Simulation summary

1. NbAlO4 [P-421m, #113]: r²SCAN formation energy -3.04 eV atom⁻¹
2. Rh4La3Ge4 [Immm, #71]: r²SCAN formation energy -1.00 eV atom⁻¹
3. W17O47 [P2/m]: r²SCAN formation energy -2.31 eV atom⁻¹
4. Sn18RuHf36P17 [P-3m1, #164], no spin: r²SCAN formation energy -0.84 eV atom⁻¹
5. TmAcO3 [Pnma]: r²SCAN formation energy -3.84 eV atom⁻¹
6. AgPSe [Pnma, #62]: r2SCAN+rVV10 formation energy -0.06 eV atom⁻¹
7. Ca3TlN [Pm-3m]: r²SCAN formation energy -0.77 eV atom⁻¹
8. SnRuSc [P-62m, #189]: r²SCAN formation energy -0.57 eV atom⁻¹
9. BiLa2Te [I41/amd, #141]: r2SCAN+rVV10 formation energy -1.60 eV atom⁻¹
10. Ga3ZnCa2 [Cm, #8]: r²SCAN formation energy -0.55 eV atom⁻¹
11. Ga3NiPm [I4mm, #107]: r²SCAN formation energy -0.66 eV atom⁻¹
12. Ti3Ge [I-4, #82]: r2SCAN+rVV10 formation energy -0.50 eV atom⁻¹
13. epsilon-FeSi [P213, #198]: r²SCAN formation energy -0.27 eV atom⁻¹; vs experiment: formation enthalpy -78.8 kJ/mol (298.15 K)
14. NiSeO4 [Cmcm]: r2SCAN+U+rVV10 formation energy -0.97 eV atom⁻¹
15. In4GeSe4 [Pa-3]: r2SCAN+rVV10 formation energy -0.57 eV atom⁻¹
16. half-Heusler SnNiTi: HSE06 formation energy -0.58 eV atom⁻¹
17. In3Se2S2 [R-3m, #166]: r²SCAN formation energy -0.63 eV atom⁻¹
18. Y2CS [R-3m, #166]: r2SCAN+rVV10 formation energy -1.57 eV atom⁻¹
19. Fe2Co3Ga [P-3m1]: PBEsol formation energy -0.16 eV atom⁻¹
20. OsPb31Se32 [Fmm2, #42]: r2SCAN+rVV10 formation energy -0.60 eV atom⁻¹
21. Ba4Cu2Si21 [Ama2]: r²SCAN formation energy -0.24 eV atom⁻¹
22. Cu2MoO4 [C2/c], no spin: r2SCANh formation energy -1.36 eV atom⁻¹
23. Ti6Sr2O13 [C2/m, #12]: r2SCAN+U formation energy -3.33 eV atom⁻¹
24. Rh7Tm4Ge6 [Im-3m, #229]: r²SCAN formation energy -1.04 eV atom⁻¹